DFT results

## otherwise hydrogen-terminated Si(001) 2x1 surface with rebonded SB-type steps, reaction Br* + H* → HBr(g) (recombinative desorption) at two neighbouring rebonded atoms at a step's foot (Si-Br and Si-H), surface cell area 4.73 nm²
r²SCAN+rVV10 results
zero-point correction to the reaction energy (to the separated products): -0.08 eV

## otherwise H-covered Si(001)-2×1 with unrebonded SB steps, reaction Br* + H* → HBr(g) (recombinative desorption) at two neighbouring atoms of a step's edge (Ge-Br and Ge-H), 4.73 nm² cell
r²SCAN+rVV10 results
remark: a state with two lone dangling bonds may have a lower, spin-polarized form; its electronic state is in doubt
zero-point correction to the reaction energy (to the separated products): -0.07 eV